Q: What does learned potential, on a structure that it relaxed and DFT didn't give for the (112) Co5GeB2 surface [I4/mcm] (slab: large)?
A: The adsorption energy of COOH by a learned potential, on a structure that it relaxed and DFT didn't is -1.37 eV, the adsorption energy of HCOO by a learned potential, on a structure that it relaxed and DFT didn't is -2.18 eV and the adsorption energy of COOH less that of HCOO by a learned potential, on a structure that it relaxed and DFT didn't is 0.81 eV.